formula; theory; remark; thermodynamic threshold energy at 0 K [eV]
electron-impact ion-pair formation from gas-phase WF5(NCO) giving WF4(NCO)⁺ and F⁻; PBE0-D3(BJ)//ωB97X-D3(BJ); not checked against measurements; 9.88
gas-phase dissociative electron attachment e⁻ + PH2Me → PH2 + CH3⁻; r²SCAN-D4//ωB97X-D3(BJ); not checked against measurements; 2.88